DFT results

At the r²SCAN level, an In atom (bonded to 5 O; to 4 O without the defect; 2.48 Å from the defect) at interstitial H (charge -1; as a hydroxyl; nearest metals In at 2.4 Å, In at 2.5 Å, Ga at 2.6 Å, Zn at 2.7 Å and Zn at 2.8 Å) in amorphous In-Ga-Zn-O (In:Ga:Zn = 3:1:2) (remark: such values missed their lab check, which had only other elements; a learned potential made the glass; metals trap two of the electrons, and in HSE06 such forms are almost never as stable as charge +1) shows a quadrupole coupling C_Q of ¹¹⁵In of 325 MHz and a field-gradient asymmetry η of 0.49. At the RPBE//rev-vdW-DF2 level, the surface reaction W(CH3)2_ads → W(CH2)(CH3)_ads + H_ads on single-crystal W(110) (remark: this method puts whole depositions too far uphill) shows a reaction energy (each species adsorbed separately) of -0.02 eV. At the PBEsol ΔSCF on r2SCAN+rVV10 geometries level, an O atom (in CO2; bonded to C, and to 2 Zn of the surface) of reacted CO2 (turned into CHO3 (with OH from the slab, on In and Zn)) on amorphous InGaZnO4 with a surface OH density of 6.9 nm⁻² (areal coverage of 0.86 per square nanometer) (remark: its lab check passed, but had no case like this; one small patch, and a learned potential made the glass; the surface is metastable, as it has a lower form; other products may be lower) shows a core-level O 1s binding energy (from the vacuum level of the adsorbate-free surface, calibrated to one measured line) of 537.04 eV and a core-level O 1s binding-energy shift (relative to the substrate's own line) of 2.40 eV. According to r2SCAN-D4//PBE0-D3(BJ), the gas-phase reaction Co(tBu-dad)2 → Co(tBu-dad) + tBu-dad (tBu-dad: 1,4-di-tert-butyl-1,4-diazabutadiene) (remark: not checked against measurements; a ground state's spin is unsure) has a bond dissociation enthalpy at 298 K of 351.1 kJ/mol. At the PBEsol level, BaCu6As2 (P4/mmm) (r2SCAN structure) shows a ballistic conductance per area (across the (001) plane) of 0.326 ×10¹⁵ S/m², a ballistic conductance per area (across the (100) plane) of 0.477 ×10¹⁵ S/m², a ballistic conductance per area (across the (110) plane) of 0.539 ×10¹⁵ S/m², a ballistic conductance per area (across the (101) plane) of 0.481 ×10¹⁵ S/m² and a ballistic conductance per area (across the (111) plane) of 0.530 ×10¹⁵ S/m². According to r²SCAN, polar orthorhombic (Pca21) ZrO2 with Ge on 3.12% of the cation sites and Ti on 3.12% of the cation sites (stress-free, one quasi-random Zr30GeTiO64 cell) (remark: not checked against measurements) has a mean optical permittivity of 5.05. At the LAK with a full core hole on r2SCAN geometries level, an O atom (neighbours Ga at 1.78 Å (which has 4 O), Ga at 1.78 Å (4 O); 3.63 Å from the defect) at an O vacancy (charge 0; the missing O was bonded to 3 Ga; nearest metals Ga at 1.3 Å, Ga at 1.7 Å, Ga at 2.4 Å, Ga at 3.3 Å and Ga at 3.7 Å) in a-Ga2O3 (broadened by 1 eV, energy scale aligned to the experimental peak of ZnO) (remark: not checked against measurements; a learned potential made the glass) shows a peak cross-section of the O K-edge absorption (1st of 4 peaks) of 0.97 Mb, a peak cross-section of the O K-edge absorption (2nd of 4 peaks) of 0.77 Mb, a peak cross-section of the O K-edge absorption (3rd of 4 peaks) of 0.64 Mb and a peak cross-section of the O K-edge absorption (4th of 4 peaks) of 0.53 Mb. At the PBEsol level, BaZrO3 perovskite ((001) film at +2% biaxial strain, space group Fmmm, pseudocubic axes a ≤ b) (remark: not checked against measurements; its symmetry isn't settled) shows a lattice constant a of 4.262 Å, a lattice constant b of 4.262 Å, a lattice constant c of 4.131 Å, a volume per formula unit of 75.02 Å³ and a mean bond angle at the anions that join octahedra of 173.0 degrees.